First-principles data

RbPbBr3 (#62)
functional: DD-r2SCANH with spin-orbit coupling
computed E_g: 2.72 eV

MoNi2P3 (#164)
functional: r²SCAN
ρ: 6.51 g/cm^3
signed distance to the hull of all other phases (positive above): 28 meV per atom
cohesive energy per atom: 4.73 eV atom⁻¹
density of states at the Fermi level: 0.29 per eV per atom

Pb8Zn3F22 (P21/c)
functional: PET-MAD corrected by r2SCAN, by classical dynamics
activation energy for F diffusion in the perfect crystal from MD with a DFT-corrected potential: 0.37 eV
base-10 logarithm of the fluorine tracer diffusion coefficient (or its upper limit) in the pristine crystal at 800 K from molecular dynamics using a DFT-corrected interatomic potential: -5.55 cm²/s
log F-ion conductivity (or upper bound) of the defect-free crystal at 800 K: -0.24 log₁₀ of S/cm

zinc-blende AlP (F-43m)
functional: r2SCAN+rVV10
ρ: 2.35 g/cm^3
signed distance to the hull of all other phases (positive above): -561 meV per atom
cohesive energy per atom: 4.37 eV atom⁻¹
measured: density 2.4 g/cm³ (cubic, 300 K), cohesive energy 198 kcal/mol (zincblende)

GaAs doped to 10^19.2 cm⁻³ with beryllium and grown at 480 °C with the anion chemical potential a fraction 0.8 of the way from the anion-poor to the anion-rich limit
functional: VASP (PBEsol)
base-10 logarithm of the hole concentration per cm³: 19.20
log10 of the compensating charge density in cm⁻³: 12.76
common logarithm of the solubility per cubic centimeter: 20.40
supersaturation expressed as a chemical potential difference: -0.444 eV

La2PtGe (#38)
functional: r²SCAN
net magnetization: 0.00 μB per atom

YHS (P213)
functional: r2SCAN+D4
ρ: 3.84 g/cm^3
signed distance to the hull of all other phases (positive above): 151 meV per atom

BCl3 at a process temperature of 100 °C
functional: our DFT code (PBE-D3)
transition-state (TS) energy for the reaction on oxide: 0.21 eV
reaction energy on the oxide surface: -0.57 eV
log₁₀ S (selectivity for oxide): -4.45

SnSe doped to 10^17.5 cm⁻³ with sodium and grown at 480 °C with the anion chemical potential a fraction 1 of the way from the anion-poor to the anion-rich limit
functional: our DFT code (r2SCAN)
base-10 logarithm of the hole concentration per cm³: 19.96
acceptor level E_A: 0.00104 eV
log10 of the compensating charge density in cm⁻³: 13.29
supersaturation expressed as a chemical potential difference: -0.525 eV

Y2Ni2I (#194)
functional: r²SCAN
surface energy weighted by Wulff facet area fractions: 0.64 J m-2
dominant facet family's share of the equilibrium crystal shape (ECS) area: 56 %
degree of flatness of the equilibrium particle shape: 2.93
elongation of the equilibrium morphology: 1
Wulff crystal sphericity: 0.77
formation energy of a 5 nm nanoparticle: -0.578 eV atom⁻¹

NaLa (#164)
functional: BEEF-vdW
formation energy from the elements: 0.04 eV atom⁻¹

CaGeCl6 (#149)
functional: vdW-DF-cx
formation energy from the elements: -1.53 eV atom⁻¹

deuterium in rhodium containing 1000 ppm iridium at 175 °C
functional: GGA-PBE
migration energy E_m: 0.457 eV
trap binding energy: -0.0123 eV

cubic perovskite CsSrCl3
functional: r²SCAN
net magnetization: 0.00 μB per atom

Rb4PtBi2 (#12)
functional: r2SCAN+rVV10
formation energy from the elements: -0.40 eV atom⁻¹

ordered Sr0.25Ca0.75O (#166)
functional: r²SCAN
ρ: 3.87 g/cm^3
cohesive energy per atom: 5.56 eV atom⁻¹

SnO doped to 10^18.75 cm⁻³ with potassium and grown at 300 °C with the anion chemical potential a fraction 1 of the way from the anion-poor to the anion-rich limit
functional: VASP (PBEsol)
remark: in holes, at the solubility limit
log10 of the doping limit in cm⁻³: 19.35

LiTh4Sb2Te3 (#194)
functional: r2SCAN+rVV10
volume per atom: 31.2 A^3/atom

TlBiO2 (P21/m)
functional: r2SCAN+rVV10
ρ: 9.23 g/cm^3
signed distance to the hull of all other phases (positive above): 9 meV per atom
cohesive energy per atom: 3.75 eV atom⁻¹

hydrogen dissolved in W alloyed with 20 ppm Os at 280 °C
functional: GGA-PBE
migration energy E_m: 0.159 eV
trap binding energy: 0.0740 eV

PtPo2 (#164)
functional: r2SCAN+rVV10
ρ: 12.28 g/cm^3
signed distance to the hull of all other phases (positive above): -55 meV per atom
cohesive energy per atom: 3.96 eV atom⁻¹
density of states at the Fermi level: 0.43 per eV per atom

Mg2Pt (#140), (110) slab
functional: r²SCAN
surface energy σ: 1.12 J m-2

Si(111) terminated with 2/3 H and 1/3 I under +0.8% strain
functional: our DFT code (LDA)
remark: counted from the hydrogen-terminated face
change in surface stress: 0.147 N/m

Pb6BeI14 (R3)
functional: rev-vdW-DF2
volume per atom: 42.2 A^3/atom

SmCdSn (Pnma)
functional: GGA-PBEsol
ρ: 8.46 g/cm^3
density of states at the Fermi level: 0.61 per eV per atom

BeInF3 (Pnma)
functional: r2SCAN+rVV10
net magnetization: 0.00 μB per atom

Cs3TlV2O6F2 (#164)
functional: r²SCAN
net magnetization: 0.00 μB per atom

fcc Ac, no spin
functional: r²SCAN
formation energy from the elements: 0.00 eV atom⁻¹

NaMgH3 (Fd-3m)
functional: HSE
computed E_g: 2.48 eV

Nb4VSn2Ge (#140)
functional: r²SCAN
formation energy from the elements: -0.32 eV atom⁻¹

Ca2AuN (#63)
functional: GGA-PBE
net magnetization: 0.00 μB per atom

NdNiRuP2 (#129)
functional: r²SCAN
remark: 4f moments left out
net magnetization: 0.00 μB per atom